First-principles data

O₄SiTi [F-43m, no. 216], under biaxial strain of +1.5% in the (001) plane
functional: LDA+U
volume: 21 Å³ per atom